Computed values

[r2SCAN] ThCu2P2 (P-3m1), temperature: 300: lattice thermal conductivity in its best direction at 300 K by the Boltzmann equation in r2SCAN = 10.83 W/(m K), lattice thermal conductivity in r2SCAN at 300 K in the worst direction = 5.43 W/(m K), ratio of the lattice thermal conductivity in r2SCAN at 300 K in the best direction to that in the worst = 2.0, mean lattice thermal conductivity with one isotope of each element at 300 K by the Boltzmann equation in r2SCAN = 9.16 W/(m K), mean width of the phonons, as a share of their frequency, in r2SCAN at 300 K = 0.9 %, share of the heat-carrying phonons' scattering that is by four-phonon collisions at 300 K by the Boltzmann equation in r2SCAN = 34 %